Simulation summary

| Compound | Space group | System | Method | Remark | Result |
|---|---|---|---|---|---|
| (Sc, W) co-doped monoclinic HfO2 (P21/c) with 12.5% Sc and 6.25% W on the cation sites | - | stress-free, one quasi-random Hf26Sc4W2O64 cell | r2SCAN+rVV10 | - | mean Bader charge of Sc 2.12 e; mean Bader charge of Hf 2.72 e; mean Bader charge of W 3.13 e; mean Bader charge of O -1.33 e |
| monoclinic HfO2 | - | O vacancy paired with H at an interstitial site, on the O site with 3 Hf neighbours at a mean 2.08 Å, net spin 1 μB at charge +2 and 0 μB at charge +1, in a metastable form at charge +2 | DD-r2SCAN | one charge is never the lowest (negative U); the pair isn't bound at some charges; such values missed their lab check | emission width at 0 K (electron capture at charge +2) 0.54 eV |
| H_i in a-Ga-Zn-O (Ga:Zn = 1:5) | - | 150-atom sample no. 2 | HSE06 (relaxed in HSE06) + transition-state theory with r2SCAN prefactors | a learned potential made the glass; the activation energy is too high, to judge by measurements | log10 of the defect's diffusivity in cm²/s (at 100 °C, Fermi level at the conduction band minimum, with trapping at charge -1) -22.2; log10 of the defect's diffusivity in cm²/s (at 200 °C, Fermi level at the conduction band minimum, with trapping at charge -1) -17.7; log10 of the defect's diffusivity in cm²/s (at 300 °C, Fermi level at the conduction band minimum, with trapping at charge -1) -14.7; log10 of the defect's diffusivity in cm²/s (at 400 °C, Fermi level at the conduction band minimum, with trapping at charge -1) -12.6 |
| bare Ta(110) surface | - | Cl atom (in ClSi; bonded to Si) of reacted SiCl4 (split into ClSi (on Ta) and 3 × Cl (on Ta)), coverage 0.81 per nm² | PBEsol ΔSCF on r2SCAN+rVV10 geometries | its lab check passed, but had no case like this; other products may be lower | core-level Cl 2p3/2 binding energy (from the Fermi level, calibrated to one measured line) 198.91 eV |
| bare (110)-oriented NiAl surface | - | ordered monolayer of the carboxylic acid C19H38O2 (R-COOH → RCOO* + ½ H2, R = octadecyl) | rev-vdW-DF2 | not checked against measurements; a small difference, which magnifies errors | reaction energy per added molecule (on going from 3.46 to 4.33 per nm², negative if favourable) -3.2 eV |
| initially bare amorphous InGaZnO4, then with 3.4 HBr per nm² added | - | recoil ejection of Br from the surface, kick along the outward normal to the Br atom, which has 1 Br-In bond to the surface and is outermost, 1.16 nm² cell at 0 K | r2SCAN molecular dynamics | not checked against measurements; the fragment may still share charge with the slab where its flight was stopped; a learned potential made the glass | threshold recoil energy 4.48 eV; ratio of the threshold recoil energy to the frozen-atom removal energy 1.19 |
| (001)-oriented polar orthorhombic Hf0.5Zr0.5O2 (space group Pca2_1) between short-circuited tantalum-terminated TaN(111) electrodes | - | 8 cation planes thick, ordered alloy, rock-salt TaN strained to fit the film, abrupt single-domain model, polarization counted from cubic fluorite, with 1 O added for each outermost cation at its top interface, polarized away from the top interface | LDA on r2SCAN+rVV10 geometries | not checked against measurements | out-of-plane electric field in the film (negative if it opposes the polarization) 4.6 MV/cm |
| interstitial H in amorphous In-W oxide (In:W = 5:1) | - | - | hybrid DFT (HSE06) | a learned potential made the glass; not checked against measurements; the RPA puts such levels lower in energy; single trapped electrons weren't searched, and may be lower in hybrids | standard deviation over samples of the transition level (+1/-1, between each charge's most stable site, counting only the hydride at -1) 0.08 eV; standard deviation over samples of the transition level (+1/-1, between each charge's most stable site) 0.12 eV |
| SiI2 adsorbed on silicon-terminated TaSi2(10-12) after deposition of 15.7 at./nm² of silicon | - | 1.53 nm² cell | optB88-vdW//rev-vdW-DF2 | the same calculation in rev-vdW-DF2 missed its lab check on clean surfaces; the surface itself rearranges; the layer rearranges into a lower form than its reference; the layer is metastable | adsorption energy (negative if bound) -2.41 eV |
| wurtzite ZnO | P63mc | Ag on Zn's site next to Al on Zn's site, charge +1, spin 1/2, about C1 symmetry, nucleus: Zn with 4 O at 1.96 to 1.99 Å, 3.36 Å from the atom with the most spin | hybrid DFT (HSE06) | the isotropic part lacks core polarization | principal ⁶⁷Zn hyperfine value (smallest in size) -4.90 MHz; principal ⁶⁷Zn hyperfine value (middle in size) -6.87 MHz; principal ⁶⁷Zn hyperfine value (largest in size) -7.57 MHz |
| monoclinic (P21/c) HfO2 with Ca on 6.25% of the cation sites and Ta on 12.5% of the cation sites | - | stress-free, one quasi-random Hf26Ta4Ca2O64 cell | HSE06 on r2SCAN+rVV10 geometries | not checked against measurements | highest filled level relative to the polar Pca21 phase's (aligned at the anions) -0.22 eV; lowest empty level relative to the polar Pca21 phase's (aligned at the anions) -0.03 eV |
| Si0.75Ge0.25(001)/SiO2 heterostructure with the Si0.75Ge0.25 epitaxially strained to Si | - | Ge atom (bonded to 4 Si at 2.41 to 2.70 Å; 2.1 Å from the defect's centre; 7.4 Å into the Si0.75Ge0.25 from the interface) at a Ge vacancy (charge -2; 6.3 Å into the Si0.75Ge0.25 from the interface) in a stack | hybrid DFT (HSE06) | one small model of the interface; the alloy is an ordered stand-in | intrinsic-atomic-orbital (IAO) charge of Ge (ground state) -0.20 e |
| AlI3 adsorbed on Al-terminated Al3Ti(110) precovered with 15.0 F per nm² | - | 1.4 nm² cell | rev-vdW-DF2 | this method missed its lab check on clean surfaces; the surface itself rearranges; it may split as it lands; the layer has a lower arrangement that the search missed; may include a further rebuilding of the surface | adsorption energy (negative if bound) -1.14 eV |
| bare β-Ga2O3(010) | - | B atom (in B2H5; bonded to 3 H and B, and to O of the surface) of reacted B2H6 (split into B2H5 (on O) and H (on Ga)), coverage 0.73 per nm² | r2SCAN+rVV10 | the surface is metastable, as it has a lower form; other products may be lower | shortest bond length B-H 1.19 Å; longest bond length B-H 1.38 Å; bond length B-B 1.75 Å; bond length B-O (to the surface) 1.39 Å; height above the adsorbate-free surface's top heavy atom 2.1 Å |
| amorphous InGaZnO_x (In/Ga/Zn molar ratio 1/4/1) | - | Ga atom (bonded to 4 O at 1.84 to 1.89 Å) (the lower in coupling of 2 such), defect-free, quenched sample 3 | r2SCAN with semicore states | such values missed their lab check; a learned potential made the glass | quadrupole coupling C_Q of ⁷¹Ga 10.9 MHz |
| reaction Mo(N(CH3)2)4* → Mo(N(CH3)2)3* + N(CH3)2* on Mo/Si-terminated tetragonal MoSi2(110) | - | - | optB88-vdW//rev-vdW-DF2 | this method puts whole depositions too far uphill | reaction energy (each species adsorbed separately) -0.62 eV |
| amorphous InGaZnO_x (In/Ga/Zn molar ratio 1/1/2) | - | O atom (bonded to 1 Ga and 3 Zn; 3.01 Å from the defect) at an O vacancy (charge +2; the missing O was bonded to 1 Ga and 3 Zn; nearest metals Zn at 2.2 Å, Zn at 2.3 Å, Zn at 2.3 Å, Ga at 2.7 Å and Zn at 3.2 Å) | DFT (r2SCAN) | not checked against measurements; a learned potential made the glass; without the cell's charged background, about 0.2 eV higher per unit of positive charge; with the core hole its sign may differ | initial-state O 1s binding-energy shift (relative to its element's mean in the defect-free film) 0.93 eV; initial-state O 1s binding-energy shift (relative to the same atom without the defect) 0.38 eV |
| diamond cubic Si | Fd-3m | substitutional Au impurity paired with a substitutional Se impurity, net spin 2 μB at charge +1 and 1 μB at charge 0 | hybrid DFT (HSE06) | the spin is unsure; such values missed their lab check | relaxation energy (charge +1, from the geometry of charge 0) 0.17 eV; Huang Rhys factor (charge +1, from the geometry of charge 0) 11; effective phonon energy (charge +1, along the +1/0 configuration coordinate) 15 meV; relaxation energy (charge 0, from the geometry of charge +1) 0.15 eV; Huang Rhys factor (charge 0, from the geometry of charge +1) 11; effective phonon energy (charge 0, along the +1/0 configuration coordinate) 14 meV |
| PtAl2 | Fm-3m | O at an interstitial site, most stable site, O taken from H2O with release of H2 | r2SCAN+rVV10 on rescaled r2SCAN geometries | not checked against measurements; the lowest interstitial has a host atom off its site, which may take a high barrier to reach; in the undisturbed crystal it would dissolve less, bind to vacancies more strongly and perhaps move faster | solution energy (without zero-point energy) 0.04 eV; solution energy (with zero-point energy from r2SCAN) -0.20 eV |
| amorphous indium-zinc oxide (1:1 In:Zn) | - | O atom (bonded to 2 In and 2 Zn; 3.82 Å from the defect) at an O vacancy with one H 2.0 Å away (charge -1; as H on metal; the missing O was bonded to 3 In and 1 Zn; the metals nearest to the vacant site are Zn at 1.5 Å, In at 2.0 Å, In at 2.3 Å, In at 2.8 Å and In at 3.0 Å) | DFT (r2SCAN) | not checked against measurements; a learned potential made the glass; it may ionize in a larger cell; metals trap two of the electrons, and in HSE06 such forms are almost never as stable as charge +1; without the cell's charged background, about 0.2 eV higher per unit of positive charge; with the core hole its sign may differ | initial-state O 1s binding-energy shift (relative to its element's mean in the defect-free film) 0.22 eV; initial-state O 1s binding-energy shift (relative to the same atom without the defect) -0.07 eV |
| gaseous SnCl3(SMe) | - | name: trichloro(methanethiolato)tin | binary-encounter-Bethe (BEB) theory on G0W0 levels//ωB97X-D3(BJ) | not checked against measurements | electron energy at the peak of the ionization cross section 66 eV |
| sapphire (Al2O3) | - | La substituting for Al paired with Zr substituting for Al, charge -1, spin 1, about C1 symmetry, nucleus: Al with 6 O at 1.73 to 2.03 Å, 3.32 Å from the atom with the most spin | hybrid DFT (HSE06) | - | quadrupole coupling eQVzz/h of ²⁷Al -11.2 MHz; field-gradient asymmetry η 0.20; net spin on the atom (in its Voronoi cell) 0.005 electrons; net s spin on the atom (in its PAW sphere) 0.003 electrons; net p spin on the atom (in its PAW sphere) 0.002 electrons; net d spin on the atom (in its PAW sphere) 0.001 electrons |
| Nb | Im-3m | free-standing 0.7 nm thick (110) film, 3 atomic layers, with 6.4 O atoms/nm² adsorbed in an ordered layer on the top face | DFT (r2SCAN) | - | density of states at the Fermi level (per atom of the conductor) 1.37 states/(eV atom) |
| reaction AlH2(acac)* → AlH(acac)* + H* on Al-terminated Ni2Al3(10-11) | - | acac: acetylacetonate | rev-vdW-DF2 | this method missed its lab check; a bond is so stretched that an adsorbate may be little more than its pieces | activation barrier from the adsorbed reactant 0.41 eV |